[revTPSS] In2TeS (R-3m), P = 1 GPa: density of states within about 0.2 eV of the Fermi energy = 0.462 states/eV per atom, average vF = 7.501 10⁵ m/s
[GGA-PBEsol] Fe2Co (Fmmm), +0.75% biaxial strain in the (010) plane: density of states within about 0.2 eV of the Fermi energy = 0.781 states/eV per atom, average vF = 3.582 10⁵ m/s, spin polarisation near the Fermi level = -31.62 %, highest spin magnetic moment among all atomic sites = 2.441 μB, strain energy = 1.467 meV per atom, average in-plane stress (σxx + σyy)/2 (tensile > 0) = 3.052 GPa
[LDA (VWN)] Co2Pd (P-3m1), under biaxial strain of -1% in the (0001) plane: density of states within about 0.2 eV of the Fermi energy = 0.847 states/eV per atom, average vF = 3.876 10⁵ m/s, spin polarisation near the Fermi level = -56.01 %, highest spin magnetic moment among all atomic sites = 1.747 μB
[GGA-PBE] LaPd2Ge2 (I4/mmm), under uniaxial strain of +3% in the [100] direction, other dimensions fixed: density of states within about 0.2 eV of the Fermi energy = 0.557 states/eV per atom, strain energy = 8.004 meV per atom, uniaxial stress (+ tensile, − compressive) = 4.239 GPa
[DFT-LDA] IrPtNi2Si4 (Pm), [001] axis strained uniaxially by +1%: density of states within about 0.2 eV of the Fermi energy = 0.281 states/eV per atom
[RPBE] B2 RuSi, under biaxial strain of +2% in the (001) plane (remark: doubtful): density of states within about 0.2 eV of the Fermi energy = 0.145 states/eV per atom
[GGA-PBEsol] Pt2Mo-type VNi2, [100] axis strained uniaxially by +1.5%: density of states within about 0.2 eV of the Fermi energy = 0.878 states/eV per atom, average vF = 3.351 10⁵ m/s, strain energy = 1.455 meV per atom, uniaxial stress (+ tensile, − compressive) = 2.611 GPa
[GGA-PBE] LaFe2P2 (I4/mmm), under biaxial strain of +1.6% in the (001) plane: density of states within about 0.2 eV of the Fermi energy = 0.689 states/eV per atom, average in-plane stress (σxx + σyy)/2 (tensile > 0) = 3.617 GPa
[GGA-PBE] Pb3SiO (Pm-3m) (remark: doubtful): density of states within about 0.2 eV of the Fermi energy = 0.236 states/eV per atom
[DFT-LDA] SrScSn2Si2 (Amm2), under biaxial strain of -1.5% in the (001) plane: density of states within about 0.2 eV of the Fermi energy = 0.457 states/eV per atom, average in-plane stress (σxx + σyy)/2 (tensile > 0) = -1.620 GPa
[GGA-PBEsol] Ti3WC4 (Pm-3m): density of states within about 0.2 eV of the Fermi energy = 0.323 states/eV per atom
[BLYP] WMo3N4 (P2/m), [010] axis strained uniaxially by +1%: density of states within about 0.2 eV of the Fermi energy = 0.447 states/eV per atom
[DFT-LDA] B20 MnSi (P213), under uniaxial strain of +2.4% in the [110] direction, other dimensions fixed: density of states within about 0.2 eV of the Fermi energy = 0.681 states/eV per atom, spin polarisation near the Fermi level = -40.47 %, highest spin magnetic moment among all atomic sites = 1.127 μB; vs observed: unstrained MnSi (cubic B20, P213): ordered moment = 0.4 μB (for Mn, helimagnetic ordered state)
[RPBE] Be (P63/mmc) (remark: doubtful): density of states within about 0.2 eV of the Fermi energy = 0.049 states/eV per atom
[GGA-PBEsol] Sn2GeSi (Pmm2): density of states within about 0.2 eV of the Fermi energy = 0.068 states/eV per atom
[GGA-PBEsol] Hf2TiCN2 (Imm2), under biaxial strain of +2.25% in the (001) plane, other dimensions fixed: density of states within about 0.2 eV of the Fermi energy = 0.328 states/eV per atom, strain energy = 21.27 meV per atom, average in-plane stress (σxx + σyy)/2 (tensile > 0) = 13.62 GPa
[r²SCAN] WMoCo6 (P-6m2), P = 5 GPa: density of states within about 0.2 eV of the Fermi energy = 0.643 states/eV per atom, spin polarisation near the Fermi level = 18.42 %, highest spin magnetic moment among all atomic sites = 0.730 μB
[optB88-vdW] W3GeSi5 (Cm) (remark: doubtful): density of states within about 0.2 eV of the Fermi energy = 0.112 states/eV per atom
[GGA-PBEsol] Sr2HfMnO6 (P4/mmm), at 20 GPa (remark: not the ground state; doubtful): density of states within about 0.2 eV of the Fermi energy = 0.090 states/eV per atom, spin polarisation near the Fermi level = 99.45 %
[GGA-PBEsol] Ag2In2Sn (Cm), +2% biaxial strain in the (100) plane: density of states within about 0.2 eV of the Fermi energy = 0.387 states/eV per atom, strain energy = 0.941 meV per atom, average in-plane stress (σxx + σyy)/2 (tensile > 0) = 0.696 GPa
[GGA-PBEsol] InGaAsSb (R3m): density of states within about 0.2 eV of the Fermi energy = 0.112 states/eV per atom
[GGA-PBE] InGaNAs (Pm): density of states within about 0.2 eV of the Fermi energy = 0.104 states/eV per atom
[PBE+D3(BJ)] CdSn2ZnO4 (Pmm2), P = 6 GPa: density of states within about 0.2 eV of the Fermi energy = 0.115 states/eV per atom
[DFT-LDA] BaZn (Pm-3m): density of states within about 0.2 eV of the Fermi energy = 0.735 states/eV per atom, average vF = 6.343 10⁵ m/s, direction-averaged ωp = 5.090 eV, product of resistivity and electron mean free path, averaged over directions = 12.86 10⁻¹⁶ Ω m²